DFT results

SbGa7PAs7 (Cm) by MACE-MPA-0 (machine-learned potential) -> formation energy per atom -0.3 eV atom⁻¹
trigonal Mo2Se3Te (P3m1), ε_biax = +1.6% in the (0001) plane by DFT (PBEsol) -> hole effective mass mh* harmonically averaged over directions 1.050 m₀